We ran PBEsol on Co replacing Rh (site 2 of 2) in RhSi2 in No. 12 (sublattice concentration 1/12) and found that its substitution energy E_sub is 0.24 eV. When Zn replacing Au (next to 1 Au, 4 Bi, 4 Cu and 1 Sn) in Au2Cu2SnBi in No. 107 (sublattice concentration 1/10) is calculated with GAM (remark: doubtful: it includes the strain energy of another functional's geometry), the substitution energy E_sub is 0.19 eV. We ran MACE-MPA-0 (machine-learned potential) on Ru replacing Fe (site 2 of 2) in Mn3Fe4 in No. 146 (sublattice concentration 1/20) (remark: doubtful: the cells may differ in a second way, such as a distortion that only some of them made, so their differences needn't come from the stated change) and found that its substitution energy E_sub is 0.28 eV. When Bi substituting for S in V2CS2 in R-3m (1 in 14) is calculated with HSE06+D3(BJ) (remark: doubtful: it includes the strain energy of another functional's geometry), the substitution energy E_sub is 0.96 eV. When Hg substituting for B in Ga3BAs4 in P1 (1 in 4) is calculated with LDA (remark: doubtful: it includes the strain energy of another functional's geometry), the substitution energy E_sub is -0.37 eV. When Al replacing Ni (next to 4 Fe and 8 Ni) in FePtPdNi5 in No. 123 (sublattice concentration 1/20) is calculated with PBEsol, the substitution energy E_sub is -1.42 eV. We ran r²SCAN on Bi replacing Se in Cu2HgSnSe2Te2 in No. 5 (sublattice concentration 1/8) and found that its substitution energy E_sub is 1.38 eV. When Ga substituting for Ta in L12 TaCo3 in Pm-3m (1 in 8) is calculated with mBEEF (remark: doubtful: it includes the strain energy of another functional's geometry), the substitution energy E_sub is 0.85 eV. We ran HSE06 on Sn substituting for Al in NbIrCuAl in F-43m (1 in 8) (remark: doubtful: it includes the strain energy of another functional's geometry) and found that its substitution energy E_sub is 1.72 eV. We ran SevenNet-l3i5+D3(BJ) (machine-learned potential) on Ca replacing In in rh-In2O3 (sublattice concentration 1/16) and found that its substitution energy E_sub is -1.84 eV. We ran PBEsol on Cu replacing Mg (next to 3 Ga, 2 Mg and 3 Zn) in Mg10Zn3Ga3 in No. 189 (sublattice concentration 1/20) (remark: doubtful) and found that its substitution energy E_sub is 0.08 eV. When La replacing Ca in Sr5Ca2 in No. 12 (sublattice concentration 1/8) is calculated with HSE06, the substitution energy E_sub is 0.54 eV. When S replacing Se (site 3 of 3) in SbSe in No. 164 (sublattice concentration 1/24) is calculated with r2SCAN+D3(BJ), the substitution energy E_sub is -0.07 eV. When In replacing Ge in Hf3Zr2Ge3 in No. 193 (sublattice concentration 1/12) is calculated with PET-OMat-S (machine-learned potential), the substitution energy E_sub is 1.72 eV. We ran LAK on As replacing N in Ba3ZnN2O in No. 123 (sublattice concentration 1/8) (remark: doubtful: it includes the strain energy of another functional's geometry) and found that its substitution energy E_sub is -0.15 eV. When Pb replacing Mo in Nb2MoRu in No. 225 (sublattice concentration 1/8) is calculated with r2SCAN+rVV10, the substitution energy E_sub is 2.59 eV.